Computed values

* Y$_7$FeCl$_{12}$ [R$\bar{3}$, no. 148]: r²SCAN+rVV10 mean Bader basin volume V$_{Bader}$ of Y 15.9 Å³, mean Bader basin volume V$_{Bader}$ of Fe 30.2 Å³, mean Bader basin volume V$_{Bader}$ of Cl 32.4 Å³
* Gd$_2$Zn(SO$_4$)$_2$(TeO$_3$)$_2$ [P$\bar{1}$, no. 2]: r²SCAN on-site magnetic moment m_Gd 6.87 μB